{"formula": "ZrO2", "sg": "P42/nmc", "case": "tetragonal structure, in shear on (010) along [100], other stresses relaxed", "xc": "r2SCAN", "true shear stress (at 1.4% shear strain) [GPa]": 2.39, "true shear stress (at 3.5% shear strain) [GPa]": 5.95, "true shear stress (at 7% shear strain) [GPa]": 11.6}
{"formula": "monoclinic hafnia", "case": "diffusion of interstitial Mn, path: the lowest for long-range travel within one plane, charge +3", "xc": "PBEsol", "remark": "a rival form or path lies close; not checked against measurements", "migration volume (positive if pressure raises the barrier) [Å³]": 16.9}
{"formula": "amorphous Ga2O3", "case": "O atom (bonded to 3 Ga; 2.79 Å from the defect) at interstitial H (charge -1; as a hydroxyl; nearest metals Ga at 2.5 Å, Ga at 2.5 Å, Ga at 2.6 Å, Ga at 2.7 Å and Ga at 2.7 Å)", "xc": "r2SCAN", "remark": "such values missed their lab check; a learned potential made the glass; metals trap two of the electrons, and in HSE06 such forms are almost never as stable as charge +1; includes a lasting rearrangement of the glass", "quadrupole coupling C_Q of ¹⁷O [MHz]": 5.30, "field-gradient asymmetry η": 0.24}
{"formula": "gas-phase reaction AlMe2(OSiH3) → AlMe(OSiH3) + Me", "xc": "a collision-limit estimate on CCSD(T)//PBE0-D3(BJ)", "remark": "not checked against measurements", "log10 of an upper bound on the high-pressure rate constant in s⁻¹ (200 °C)": -21.2, "log10 of an upper bound on the high-pressure rate constant in s⁻¹ (300 °C)": -14.5, "log10 of an upper bound on the high-pressure rate constant in s⁻¹ (400 °C)": -9.9}
{"formula": "elementary step cyclo[CH(O)CHCHCHCHCH]* → cyclo[CCHCH(O)CHCHCH]* + H* on the Mo(321) surface", "xc": "r²SCAN+rVV10//rev-vdW-DF2", "remark": "not checked against measurements", "reaction energy (each species adsorbed separately) [eV]": -0.12}
{"formula": "gas-phase dissociative ionization e⁻ + Ni(CO)3(thf) → Ni(CO)3⁺ + THF + 2 e⁻", "case": "thf: tetrahydrofuran", "xc": "ωB97M-V//ωB97X-D3(BJ)", "remark": "not checked against measurements; the double hybrid and the other functionals disagree", "thermochemical threshold energy at 0 K [eV]": 7.94}
{"formula": "gas-phase negative ion formation via e⁻ + SbH2Cl → SbHCl⁻ + H", "xc": "r²SCAN-D4//ωB97X-D3(BJ)", "remark": "not checked against measurements", "thermochemical threshold energy at 0 K [eV]": 1.08}
{"formula": "silanol-terminated SiO2(101) in the α-cristobalite structure, α_OH = 4.9 OH/nm² (single silanols only)", "case": "reaction O-Hf(NEtMe)3* + MeNH2 → O-Hf(NHMe)(NEtMe)2* + HNEtMe (co-reactant's ligand exchange; following O-H* + Hf(NEtMe)4 → O-Hf(NEtMe)3* + HNEtMe; the grafted Hf is bonded to one O and one OH of the surface), 1.63 nm² surface cell", "xc": "r²SCAN+rVV10", "remark": "not checked against measurements; other bonds change too", "reaction energy (from the separated reactants to the separated products) [eV]": -1.21, "reaction energy (from the separated reactants to the adsorbed products, before desorption) [eV]": -0.71}
{"formula": "amorphous Si3N4, surface groups: 4.3 NH2/nm² + 4.3 NH/nm²", "case": "reaction N-H* + TiBr4 → N-TiBr3* + HBr, 1.16 nm² supercell", "xc": "r²SCAN+rVV10", "remark": "its edge-sharing tetrahedra may be unusually reactive; one patch of a glass that a learned potential made; the slab has a lower form", "length of the new Ti-N bond in the product [Å]": 1.79}
{"formula": "reaction of aqueous HF plus H3O⁺ that breaks the Sn–N bond in a Sn(OH)3-NHSn(OH)3 cluster representing the oxidized surface of tin nitride", "case": "microsolvated by 3 additional H2O, c(preassociated etchant) = 1 mol/L, entering ligand first adds to the metal center", "xc": "ωB97M-V/C-PCM//B3LYP-D4", "remark": "this method missed its lab check; the change with temperature is unreliable; the metal has fewer neighbors than in many solids, so may react far more easily than its film; the metal may hold too few waters; ωB97M-V's barriers on metals are below measured ones; forms with a further bridge, which can be much lower, were left out", "log10 of the Eyring rate per bond in s⁻¹ (80 °C, 1 mol/L of preassociated etchant)": 0.0}
{"formula": "the gas-phase dissociative ionization e⁻ + SiF → Si + F⁺ + 2 e⁻", "xc": "PBE0-D3(BJ)//ωB97X-D3(BJ)", "remark": "not checked against measurements", "thermochemical threshold energy at 0 K [eV]": 23.37}
{"formula": "amorphous InGaZnO4 with a low mass density of 4.75 g cm⁻³", "case": "O atom (bonded to 2 In and 1 Zn; 3.89 Å from the defect) at an O vacancy holding one H (charge +1; as H on metal; the missing O was bonded to 2 In and 1 Ga; nearest metals Ga at 1.7 Å, In at 2.1 Å, Zn at 3.3 Å, In at 3.4 Å and In at 3.6 Å)", "xc": "r2SCAN", "remark": "not checked against measurements; a learned potential made the glass; includes a lasting rearrangement of the glass; without the cell's charged background, about 0.2 eV higher per unit of positive charge; with the core hole its sign may differ", "initial-state O 1s binding-energy shift (relative to its element's mean in the defect-free film) [eV]": 0.30, "initial-state O 1s binding-energy shift (relative to the same atom without the defect) [eV]": 0.24}